1. Ru8Ge (space group #139): r²SCAN E_form 0.06 eV per atom
2. Pb2HgZnSe4 (space group #6): SCAN+rVV10 (remark: doubtful: it includes the strain energy of another functional's geometry) E_form -0.38 eV per atom
3. CO2 (space group #136): optB88-vdW E_form -1.43 eV per atom
4. SnIn2Se4 (space group #160), R3m order with 10% unlike pairs: r²SCAN+rVV10 E_form -0.58 eV per atom
5. MoSn2S4Se2 (space group #12): PET-OMAD-S (machine-learned potential) (remark: doubtful: it includes the strain energy of another functional's geometry) E_form -0.39 eV per atom
6. Zr2Nb2C3 (space group #12): PET-OMat-S (machine-learned potential) E_form -0.76 eV per atom
7. Ca2LaCuSe4 (space group #65): r²SCAN E_form -1.78 eV per atom
8. NiPtSi4 (space group #18): TM E_form -0.37 eV per atom